Computed values

Formula & Symmetry & Theory & Result \\
\hline
Ba$_2$IrSi & R3m, rhombohedral & r2SCAN+rVV10 & E$_{exf}$ 41.1 meV Å⁻²; E$_{exf}$ per atom 158 meV per atom; N(E$_F$) of the monolayer 1.21 per eV per atom; single-layer work function Φ 2.77 eV; layer thickness z$_{max}$ − z$_{min}$ from atomic coordinates 4.33 Å \\
Ba$_3$Pt & Cmmm, orthorhombic & r2SCAN+rVV10 & E$_{exf}$ 30.7 meV Å⁻²; E$_{exf}$ per atom 221 meV per atom; exfoliation energy relative to a lower-energy bulk stacking 35.6 meV Å⁻²; N(E$_F$) of the monolayer 0.92 per eV per atom; single-layer work function Φ 2.32 eV \\
ZnTe & R-3m & r2SCAN+rVV10 & E$_{exf}$ 15.8 meV Å⁻²; E$_{exf}$ per atom 63 meV per atom; monolayer ionization potential 5.28 eV; depth of the monolayer conduction band minimum below the vacuum level 3.87 eV \\
VPS$_4$ & C2/m, monoclinic & r2SCAN+rVV10 & E$_{exf}$ 20.4 meV Å⁻²; E$_{exf}$ per atom 66 meV per atom; monolayer ionization potential 5.97 eV; depth of the monolayer conduction band minimum below the vacuum level 5.62 eV \\
rhombohedral Cu2RuCl6 (copper ruthenium chloride) & R-3, no. 148 & r2SCAN+rVV10 & E$_{exf}$ 19.3 meV Å⁻²; E$_{exf}$ per atom 70 meV per atom; N(E$_F$) of the monolayer 0.54 per eV per atom; single-layer work function Φ 6.16 eV \\
VTeSe$_4$ & C2/m, monoclinic & r2SCAN+rVV10 & E$_{exf}$ 18.8 meV Å⁻²; E$_{exf}$ per atom 76 meV per atom; exfoliation energy relative to a lower-energy bulk stacking 19.9 meV Å⁻²; N(E$_F$) of the monolayer 0.17 per eV per atom; VB–CB overlap (monolayer) 0.33 eV \\
molybdenum(IV) telluride & P6$_3$/mmc, hexagonal & r2SCAN+rVV10 & E$_{exf}$ 22.8 meV Å⁻²; E$_{exf}$ per atom 83 meV per atom; monolayer ionization potential 5.08 eV; depth of the monolayer conduction band minimum below the vacuum level 3.91 eV \\
platinum(IV) sulfide & Pbca, orthorhombic & r2SCAN+rVV10 & E$_{exf}$ 23.5 meV Å⁻²; E$_{exf}$ per atom 118 meV per atom; monolayer ionization potential 5.89 eV \\
CuC$_5$N$_2$H$_5$I & P$\bar{1}$, triclinic & r2SCAN+rVV10 & E$_{exf}$ 14.1 meV Å⁻²; E$_{exf}$ per atom 27 meV per atom; monolayer ionization potential 4.38 eV; depth of the monolayer conduction band minimum below the vacuum level 3.81 eV \\
PbHfCl6 & P-31c & r2SCAN+rVV10 & E$_{exf}$ 9.3 meV Å⁻²; E$_{exf}$ per atom 49 meV per atom; exfoliation energy relative to a lower-energy bulk stacking 9.5 meV Å⁻²; monolayer ionization potential 7.87 eV \\
RhSF & P3m1 & r2SCAN+rVV10 & E$_{exf}$ 26.1 meV Å⁻²; E$_{exf}$ per atom 81 meV per atom; electrostatic potential step across the monolayer 1.33 eV; layer thickness z$_{max}$ − z$_{min}$ from atomic coordinates 2.35 Å \\
Ba$_6$PtP & C2/m, monoclinic & r2SCAN+rVV10 & E$_{exf}$ 38.0 meV Å⁻²; E$_{exf}$ per atom 283 meV per atom; N(E$_F$) of the monolayer 1.62 per eV per atom; single-layer work function Φ 2.43 eV; layer thickness z$_{max}$ − z$_{min}$ from atomic coordinates 4.11 Å \\
Ga2CrS4 & P-1 & r2SCAN+rVV10 & E$_{exf}$ 16.5 meV Å⁻²; E$_{exf}$ per atom 27 meV per atom; monolayer ionization potential 4.01 eV; depth of the monolayer conduction band minimum below the vacuum level 3.76 eV \\
monoclinic C8H6CdClN3O3S & No. 4 & r2SCAN+rVV10 & E$_{exf}$ 29.9 meV Å⁻²; E$_{exf}$ per atom 57 meV per atom; monolayer ionization potential 6.85 eV; depth of the monolayer conduction band minimum below the vacuum level 3.18 eV; layer thickness z$_{max}$ − z$_{min}$ from atomic coordinates 8.17 Å \\
MgAu2HF11 & P21/c & r2SCAN+rVV10 & E$_{exf}$ 16.2 meV Å⁻²; E$_{exf}$ per atom 29 meV per atom; rigid-layer exfoliation energy 54.4 meV Å⁻²; monolayer ionization potential 9.94 eV \\
LaHIBr & R3m, rhombohedral & r2SCAN+rVV10 & E$_{exf}$ 13.0 meV Å⁻²; E$_{exf}$ per atom 49 meV per atom; electrostatic potential step across the monolayer 0.06 eV \\
Y$_2$OBr$_3$ & C2/m, monoclinic & r2SCAN+rVV10 & E$_{exf}$ 15.2 meV Å⁻²; E$_{exf}$ per atom 48 meV per atom; monolayer ionization potential 4.09 eV; depth of the monolayer conduction band minimum below the vacuum level 2.75 eV \\
Zn$_4$(P$_2$S$_6$)$_3$ & C2/m, monoclinic & r2SCAN+rVV10 & E$_{exf}$ 14.9 meV Å⁻²; E$_{exf}$ per atom 51 meV per atom; monolayer ionization potential 6.33 eV; depth of the monolayer conduction band minimum below the vacuum level 4.30 eV \\
SbOF$_3$ & P2$_1$/c, monoclinic & r2SCAN+rVV10 & E$_{exf}$ 17.2 meV Å⁻²; E$_{exf}$ per atom 40 meV per atom; monolayer ionization potential 9.72 eV \\
Sr(SH)2 & P-3m1 & r2SCAN+rVV10 & E$_{exf}$ 14.3 meV Å⁻²; E$_{exf}$ per atom 53 meV per atom; monolayer ionization potential 5.51 eV; depth of the monolayer conduction band minimum below the vacuum level 0.98 eV \\
CoTaS4 & Pmn21 & r2SCAN+rVV10 & E$_{exf}$ 21.3 meV Å⁻²; E$_{exf}$ per atom 67 meV per atom; monolayer ionization potential 5.97 eV \\
BiInSeS$_2$ & P2$_1$/m, monoclinic & r2SCAN+rVV10 & E$_{exf}$ 38.8 meV Å⁻²; E$_{exf}$ per atom 163 meV per atom; rigid-layer exfoliation energy 51.5 meV Å⁻² \\
InGa$_2$PaCl$_8$ & P2/m, monoclinic & r2SCAN+rVV10 & E$_{exf}$ 9.7 meV Å⁻²; E$_{exf}$ per atom 57 meV per atom; monolayer ionization potential 6.46 eV; depth of the monolayer conduction band minimum below the vacuum level 5.22 eV \\
C$_6$H$_4$Cl$_2$N$_2$NiO & P2/c, monoclinic & r2SCAN+rVV10 & E$_{exf}$ 22.6 meV Å⁻²; E$_{exf}$ per atom 29 meV per atom; monolayer ionization potential 4.51 eV; depth of the monolayer conduction band minimum below the vacuum level 3.46 eV \\
NiGa2Se4 & P-3m1 & r2SCAN+rVV10 & E$_{exf}$ 16.4 meV Å⁻²; E$_{exf}$ per atom 29 meV per atom; monolayer ionization potential 4.89 eV; depth of the monolayer conduction band minimum below the vacuum level 3.70 eV \\
BaRh & R$\bar{3}$m, rhombohedral & r2SCAN+rVV10 & E$_{exf}$ 28.5 meV Å⁻²; E$_{exf}$ per atom 119 meV per atom; N(E$_F$) of the monolayer 1.03 per eV per atom; single-layer work function Φ 2.29 eV; single-layer total magnetization 0.33 μB per formula unit \\
C$_{12}$H$_8$Cu$_2$N$_4$S$_3$ & P2/c, monoclinic & r2SCAN+rVV10 & E$_{exf}$ 14.3 meV Å⁻²; E$_{exf}$ per atom 36 meV per atom; monolayer ionization potential 4.26 eV; depth of the monolayer conduction band minimum below the vacuum level 3.07 eV \\
Cs(NH$_3$)$_2$Se & Cmcm, orthorhombic & r2SCAN+rVV10 & E$_{exf}$ 34.9 meV Å⁻²; E$_{exf}$ per atom 86 meV per atom; rigid-layer exfoliation energy 44.4 meV Å⁻²; single-layer work function Φ 1.77 eV; layer thickness z$_{max}$ − z$_{min}$ from atomic coordinates 5.71 Å \\
C$_3$H$_2$KN$_5$O$_5$ & P2$_1$/c, monoclinic & r2SCAN+rVV10 & E$_{exf}$ 26.5 meV Å⁻²; E$_{exf}$ per atom 29 meV per atom; rigid-layer exfoliation energy 36.7 meV Å⁻²; monolayer ionization potential 5.61 eV \\
SnS2O6F2 & P21/c & r2SCAN+rVV10 & E$_{exf}$ 24.5 meV Å⁻²; E$_{exf}$ per atom 72 meV per atom; rigid-layer exfoliation energy 34.5 meV Å⁻²; monolayer ionization potential 7.47 eV \\
GdPuBr$_6$ & C2, monoclinic & r2SCAN+rVV10 & E$_{exf}$ 9.9 meV Å⁻²; E$_{exf}$ per atom 56 meV per atom; monolayer ionization potential 6.09 eV \\
SrCaN & P3m1, trigonal & r2SCAN+rVV10 & E$_{exf}$ 68.8 meV Å⁻²; E$_{exf}$ per atom 271 meV per atom; exfoliation energy relative to a lower-energy bulk stacking 69.5 meV Å⁻²; N(E$_F$) of the monolayer 0.52 per eV per atom; electrostatic potential step across the monolayer 0.10 eV \\